Relaxed structures from a DFT study of Si on C's site near the interface of SiO2 on 4H-SiC(1-100)

They can include metastable forms and reference structures, such as a clean host or a free molecule. Learned potentials proposed many of the starting structures, and made any amorphous part.

A periodic cell (C159H8O138Si225, charge +1, net moment 1 μB), relaxed in HSE06:
530
Lattice="12.3112 10.0772 0 -12.3112 10.0772 0 -0.1149 0.7693 25.09" pbc="T T T"
C 4.585 7.196 0.111
Si -4.687 5.173 0.187
Si 4.523 5.277 0.159
C -4.546 7.075 0.199
C 7.762 7.075 0.172
C -7.706 7.193 0.158
C 1.488 7.186 0.234
H -9.275 10.029 0.182
H 3.031 10.035 0.176
Si -4.687 15.24 0.174
Si 4.523 15.361 0.176
C 1.491 17.261 0.245
Si 1.48 5.295 0.315
Si 1.479 15.372 0.323
C -1.561 17.111 0.345
Si -1.557 5.15 0.357
C -1.566 7.039 0.369
Si -1.562 15.216 0.353
Si 6.139 7.778 0.98
C -6.238 14.648 1.039
Si 3.027 2.785 1.123
C -3.155 4.552 1.132
Si -9.253 7.763 1.133
Si -6.147 7.767 1.054
Si 3.052 7.765 1.115
C 6.165 9.665 1.145
Si -6.216 12.759 1.132
Si 6.091 12.787 1.131
Si 3.024 12.867 1.126
C -3.162 14.614 1.127
C 6.071 14.665 1.053
Si -3.12 2.713 1.223
Si -0.014 2.651 1.166
C -0.008 4.537 1.181
C 3.037 4.681 1.184
Si -3.094 7.753 1.201
Si -0.03 7.762 1.183
Si 9.223 7.766 1.156
C -9.268 9.631 1.205
C -6.146 9.647 1.164
C -3.114 9.646 1.186
C -0.075 9.641 1.202
C 3.042 9.634 1.198
C 9.192 9.663 1.175
Si -0.017 12.727 1.168
Si -3.126 12.766 1.227
C -0.013 14.615 1.185
C 3.033 14.758 1.192
Si -0.03 17.838 1.184
C -0.077 19.716 1.203
C 1.53 2.088 2.037
Si -10.811 10.272 2.048
Si -7.717 10.277 2.026
Si 1.499 10.274 2.044
Si 4.592 10.289 2.012
C -4.679 12.134 2.049
C -7.76 12.178 2.006
C 1.529 12.167 2.038
C 4.552 12.186 2.005
C -1.569 2.085 2.078
Si -4.645 10.248 2.084
Si -1.588 10.261 2.101
Si 7.662 10.32 2.051
Si 10.724 10.269 2.098
C -1.569 12.158 2.08
C 7.631 12.196 2.052
C 6.103 7.116 2.758
Si -6.201 5.221 2.874
Si -3.128 5.215 2.917
Si -0.026 5.202 2.949
Si 6.11 5.203 2.853
Si 3.045 5.253 2.944
C -6.161 7.117 2.855
C -0.025 7.102 2.942
C 3.048 7.141 2.91
Si -3.136 15.275 2.909
C -3.089 17.185 2.911
C -0.03 17.181 2.948
C 3.053 17.217 2.922
C -3.101 7.108 2.952
Si -0.03 15.28 2.954
Si 3.044 15.332 2.952
Si 7.614 7.855 3.538
Si -1.566 2.71 3.836
Si 1.516 2.707 3.817
C -4.666 4.601 3.802
C -1.581 4.595 3.818
C 1.515 4.598 3.842
C 4.59 4.606 3.803
Si -7.706 7.75 3.783
Si -4.646 7.731 3.812
Si -1.562 7.73 3.836
Si 1.508 7.75 3.817
Si 4.593 7.761 3.757
C -10.811 9.637 3.827
C -7.717 9.636 3.806
C -4.641 9.616 3.847
C 1.501 9.637 3.824
C 4.595 9.646 3.8
C 7.665 9.698 3.804
Si -4.661 12.726 3.802
Si -7.739 12.781 3.796
Si -1.572 12.777 3.839
Si 1.512 12.787 3.818
Si 4.568 12.797 3.795
Si 7.653 12.795 3.823
C -4.671 14.598 3.757
C -1.589 14.673 3.823
C 1.51 14.676 3.847
C 4.585 14.683 3.807
Si -1.564 17.816 3.843
Si 1.516 17.826 3.826
C -1.572 9.616 3.856
C 10.735 9.624 3.859
Si -0.026 0.189 4.728
C -0.028 2.086 4.714
Si -6.188 10.247 4.707
Si -3.105 10.244 4.734
Si -9.261 10.259 4.701
Si -0.032 10.261 4.723
Si 3.043 10.269 4.695
Si 6.114 10.292 4.69
Si 9.213 10.277 4.732
C -6.202 12.138 4.688
C -3.11 12.139 4.718
C -9.265 12.157 4.701
C -0.03 12.16 4.714
C 3.045 12.163 4.701
C 6.111 12.173 4.689
C 9.201 12.168 4.718
Si -4.65 5.229 5.585
Si -1.573 5.227 5.596
Si 1.505 5.225 5.614
Si 4.585 5.207 5.584
C -7.706 7.123 5.572
C -4.641 7.117 5.59
C -1.567 7.115 5.609
C 1.496 7.119 5.602
C 4.554 7.12 5.561
Si 7.702 7.101 5.576
Si -4.649 15.009 5.586
Si -1.568 15.289 5.608
Si 1.509 15.304 5.62
Si 4.591 15.308 5.583
C -1.511 17.192 5.623
C 1.532 17.197 5.609
Si -3.096 2.716 6.494
Si -0.026 2.719 6.485
C -3.104 4.6 6.482
C -0.039 4.604 6.497
C 3.051 4.593 6.495
Si -9.239 7.74 6.485
Si -6.173 7.74 6.474
Si -3.104 7.739 6.492
Si -0.041 7.74 6.504
Si 3.009 7.75 6.488
C -9.262 9.625 6.479
C -6.179 9.625 6.482
C -3.094 9.625 6.506
C -0.028 9.625 6.497
C 3.044 9.638 6.479
C 6.11 9.7 6.49
C 9.256 9.71 6.533
Si -6.208 12.72 6.47
Si -3.077 12.726 6.507
Si -9.27 12.775 6.473
Si -0.032 12.779 6.488
Si 3.037 12.795 6.47
Si 6.125 12.794 6.459
C -6.229 14.592 6.484
C -3.067 14.596 6.508
C -0.037 14.67 6.505
C 3.054 14.68 6.496
C 6.122 14.675 6.465
Si 0.016 17.825 6.518
C -0.02 19.715 6.506
Si 5.878 7.879 6.606
Si -2.884 17.939 6.657
C -7.739 12.127 7.336
C 4.581 12.183 7.331
C -1.545 2.121 7.407
C 1.499 2.082 7.36
Si -7.725 10.242 7.361
Si -4.638 10.248 7.375
Si -1.553 10.25 7.403
Si -10.793 10.265 7.381
Si 1.499 10.267 7.378
Si 4.556 10.31 7.372
Si 7.683 10.289 7.387
Si 10.789 10.318 7.421
C -4.646 12.138 7.355
C -1.542 12.138 7.408
C 1.5 12.159 7.359
C 7.665 12.171 7.353
C -6.163 7.117 8.244
Si -6.193 15.28 8.231
Si 6.126 15.305 8.235
Si -3.1 5.231 8.264
Si -0.049 5.228 8.283
Si 3.051 5.218 8.282
C -3.098 7.121 8.268
C -0.038 7.12 8.288
C 3.058 7.118 8.269
C 6.135 7.112 8.27
Si -3.085 15.293 8.271
Si -0.041 15.302 8.29
Si 3.058 15.303 8.285
C -3.048 17.198 8.348
C -0.022 17.197 8.302
C 3.07 17.196 8.272
Si 1.49 2.699 9.13
C -4.652 4.599 9.096
C 1.49 4.59 9.149
Si -7.682 7.729 9.148
C -7.711 9.61 9.126
C -4.627 9.629 9.145
C 4.595 9.622 9.12
C 7.686 9.638 9.145
Si -7.72 12.773 9.081
Si -4.645 12.78 9.119
Si 1.489 12.776 9.13
Si 4.593 12.795 9.087
Si 7.667 12.794 9.124
C -4.651 14.677 9.09
Si -1.551 2.728 9.195
C -1.581 4.614 9.215
C 4.606 4.591 9.166
Si -4.633 7.746 9.153
Si -1.581 7.746 9.189
Si 1.505 7.745 9.158
Si 4.594 7.74 9.175
Si 7.691 7.757 9.168
C -10.802 9.632 9.16
C -1.551 9.632 9.18
C 1.503 9.631 9.155
C 10.772 9.647 9.188
Si -1.551 12.783 9.191
C -1.573 14.677 9.22
C 1.496 14.666 9.153
C 4.612 14.678 9.169
Si -1.538 17.831 9.244
Si 1.529 17.822 9.164
C -9.257 12.123 9.913
C 3.055 12.126 9.911
Si -9.244 10.226 10.014
Si 3.056 10.233 10.015
Si -6.178 10.262 9.991
Si -3.092 10.273 10.046
Si 6.131 10.271 9.995
C -6.199 12.147 9.952
C -3.112 12.157 10.017
C 6.112 12.151 9.953
C 9.2 12.162 10.017
C -0.008 2.103 10.112
Si -0.022 10.27 10.09
Si 9.228 10.281 10.053
C -0.008 12.173 10.112
Si -0.009 20.354 10.099
Si -4.66 5.237 10.843
Si -4.66 15.312 10.842
Si 1.481 5.235 10.918
C -7.639 7.114 10.931
C -4.627 7.134 10.934
C 1.517 7.127 10.931
C 4.664 7.112 10.94
C 7.684 7.136 10.94
Si 1.488 15.313 10.922
C 1.528 17.204 10.938
Si 4.648 5.215 10.981
Si -1.593 5.261 11.022
C -1.6 7.152 10.994
Si -1.584 15.333 11.031
Si 4.653 15.3 10.982
C -1.58 17.229 11.031
Si -9.273 12.777 11.609
Si 3.039 12.778 11.61
C 3.034 4.588 11.738
Si -6.24 12.753 11.705
Si 6.071 12.756 11.708
C 3.04 14.664 11.74
C -3.189 4.566 11.781
Si 3.103 7.698 11.78
Si -6.13 7.807 11.83
Si -0.032 7.763 11.811
Si 6.179 7.809 11.835
C -9.23 9.569 11.795
C 3.076 9.569 11.79
C -6.168 9.681 11.756
C -3.086 9.699 11.834
C 6.141 9.68 11.754
C 9.227 9.699 11.837
Si -3.098 12.763 11.789
Si 9.213 12.766 11.791
C -6.101 14.627 11.845
C -3.188 14.643 11.779
C 6.211 14.627 11.849
Si -0.01 17.841 11.835
Si 3.12 17.773 11.778
Si -0.008 2.756 11.928
C -0.044 4.651 11.926
Si -3.136 7.823 11.873
C -0.016 9.627 11.883
Si -0.007 12.83 11.928
C -0.037 14.726 11.933
Si -3.13 17.9 11.884
C -0.008 19.706 11.892
Si -7.712 10.283 12.648
Si 4.595 10.282 12.646
C -7.792 12.172 12.583
C -4.704 12.201 12.627
C 4.519 12.169 12.582
C 7.607 12.201 12.628
C -1.572 2.09 12.711
C 1.62 2.055 12.654
Si -10.732 10.227 12.696
Si 1.571 10.224 12.69
Si -4.659 10.335 12.665
Si 7.652 10.336 12.666
C 1.62 12.128 12.652
C -1.573 12.166 12.71
Si -1.547 10.294 12.791
Si 10.769 10.296 12.796
O -3.615 4.944 13.133
O -3.618 15.023 13.129
O 3.278 6.923 13.225
O 3.29 16.997 13.226
O -0.073 7.102 13.308
O -0.041 17.18 13.331
Si 2.985 5.333 13.445
Si 2.996 15.408 13.447
O -5.922 7.508 13.455
O 6.383 7.51 13.458
O -3.34 7.57 13.5
Si -5.157 14.524 13.512
Si 7.157 14.525 13.514
O -3.345 17.648 13.508
Si 0.079 5.508 13.616
Si 0.094 15.581 13.626
H -1.643 2.481 13.736
H -1.644 12.556 13.734
O 2.129 2.531 13.931
O 2.13 12.601 13.93
O -4.994 12.913 13.863
O 7.316 12.912 13.864
H 4.635 9.826 14.049
H -7.669 9.834 14.053
Si -8.543 12.858 14.119
Si 3.769 12.853 14.12
O 1.561 5.246 14.185
O -10.571 9.723 14.224
O -4.699 9.73 14.178
O 1.736 9.716 14.216
O 7.606 9.731 14.179
O 1.575 15.312 14.192
O 4.002 4.405 14.312
Si -4.652 8.104 14.33
Si 7.653 8.106 14.335
O 4.011 14.476 14.312
O -1.487 9.833 14.361
O 10.824 9.833 14.365
O -5.675 5.119 14.848
O -0.924 5.092 14.805
O -5.683 15.197 14.843
O -0.915 15.167 14.81
O -8.106 12.165 15.482
O 4.203 12.16 15.483
O 2.796 7.745 15.739
Si 1.767 9.004 15.664
O 2.797 17.823 15.744
Si 1.769 19.084 15.669
O -4.654 7.829 15.921
O 7.651 7.832 15.924
Si -1.123 9.419 15.891
Si -1.123 19.494 15.895
O 0.24 8.534 15.955
O 0.242 18.615 15.96
O -1.286 3.098 16.446
Si -0.969 4.683 16.37
Si -0.965 14.761 16.376
Si -6.201 15.241 16.371
Si 6.111 15.24 16.373
O -7.232 6.411 16.452
O 5.079 6.413 16.454
O -1.285 13.178 16.456
O -2.353 8.682 16.6
O -2.353 18.752 16.598
O 2.293 10.1 16.745
Si -8.318 7.529 16.829
Si 3.99 7.528 16.828
O -10.016 10.101 16.752
O -0.797 10.702 16.793
O 11.506 10.699 16.801
Si -8.104 12.916 16.917
Si 4.207 12.914 16.917
O -6.82 13.868 16.955
O 5.492 13.865 16.953
O 2.96 3.848 17.099
O 0.458 4.925 17.132
O -2.176 5.447 17.101
O -7.677 9.025 17.086
O 4.63 9.024 17.087
O 2.962 13.926 17.102
O 0.462 15.004 17.14
O -2.171 15.531 17.102
O -4.878 5.27 17.241
Si -3.802 8.356 17.235
Si 8.508 8.356 17.235
O -4.872 15.347 17.229
Si -0.615 2.04 17.468
Si -0.611 12.115 17.47
O 0.934 2.423 17.71
Si -8.706 10.149 17.717
Si 3.6 10.149 17.714
O 0.938 12.5 17.713
Si 1.536 3.921 17.836
Si 1.539 13.998 17.841
O -8.114 11.645 17.924
O 4.195 11.643 17.924
Si -3.512 5.533 18.007
O -4.533 9.637 17.962
O 7.782 9.643 17.956
Si -3.511 15.61 18.003
O 3.254 7.109 18.212
O 3.263 17.187 18.216
O -3.636 7.142 18.33
O -3.641 17.218 18.33
O -1.279 2.156 18.927
O -1.274 12.223 18.93
O -3.442 14.444 19.143
O -3.441 4.371 19.151
O -9.104 9.6 19.188
O 3.197 9.599 19.184
O 1.806 4.329 19.372
O 1.811 14.403 19.378
Si 3.335 8.021 19.549
Si -4.302 10.207 19.497
Si 8.014 10.212 19.491
Si -8.969 8.022 19.554
O -2.732 9.796 19.633
O 9.585 9.799 19.623
O -4.434 11.866 19.776
O 7.881 11.869 19.778
O 4.814 7.771 20.137
O -7.495 7.77 20.152
O -0.615 8.178 20.348
Si -3.767 13.328 20.305
Si 8.547 13.332 20.312
O -0.607 18.255 20.346
Si -1.04 2.175 20.527
O 2.083 7.627 20.463
O -5.308 9.32 20.468
O 7.007 9.321 20.456
Si -1.04 12.25 20.53
O 2.088 17.704 20.463
Si -1.644 9.385 20.748
Si -1.636 19.464 20.736
Si 1.2 4.346 20.867
Si 1.201 14.423 20.872
O 0.183 3.1 21.015
O 0.398 5.751 21.048
O 11.528 10.736 21.041
O 0.184 13.177 21.018
O -2.418 2.799 21.091
Si 0.612 7.358 21.061
Si -6.205 8.073 21.068
Si 6.105 8.077 21.052
O -0.789 10.734 21.05
O -2.42 12.879 21.086
O 0.4 15.829 21.051
Si 0.619 17.436 21.063
O -5.378 6.685 21.25
O 6.929 6.689 21.244
O -4.543 14.262 21.423
O 7.774 14.263 21.436
O 2.423 4.144 21.945
O 9.688 8.971 21.938
O -2.63 8.972 21.951
O 2.424 14.227 21.952
Si -4.519 15.725 22.15
Si -4.517 5.649 22.165
O -3.074 16.494 22.342
O -3.078 6.425 22.364
O -6.827 8.35 22.529
O 5.479 8.369 22.508
O 0.619 7.901 22.571
O 0.63 17.98 22.573
Si -2.938 7.891 23.074
O -9.378 8.976 23.131
O 2.917 9 23.1
Si -2.926 17.958 23.051
Si 2.732 4.503 23.49
Si 2.733 14.589 23.496
Si 1.395 8.801 23.639
Si -7.839 8.932 23.616
Si 4.454 8.949 23.582
Si 1.405 18.871 23.649
O 4.085 5.408 23.75
O -5.003 5.47 23.717
O -11.548 10.303 23.699
O 0.756 10.309 23.695
O -7.347 10.493 23.747
O 4.96 10.508 23.731
O -4.999 15.546 23.704
O 4.081 15.499 23.763
O 1.454 5.42 23.912
O -4.308 8.242 23.919
O 8.016 8.239 23.897
O -1.82 10.946 23.905
O 10.494 10.948 23.901
O -4.666 10.976 23.875
O 7.644 10.994 23.865
O 1.45 15.499 23.919
H -1.618 5.498 24.039
H -1.622 15.564 24.035
O -1.651 18.179 24.035
O -1.666 8.117 24.058
Si 6.163 11.213 24.542
Si -0.33 1.039 24.574
O 2.85 3.263 24.572
Si -0.335 11.118 24.575
Si -6.142 11.19 24.56
Si -3.243 11.281 24.611
Si 9.071 11.299 24.598
O 2.852 13.345 24.574
O -6.361 12.796 24.747
O 5.951 12.818 24.745
O -0.095 2.654 24.781
O -0.098 12.734 24.782
O -3.226 12.901 24.818
O 9.088 12.916 24.816
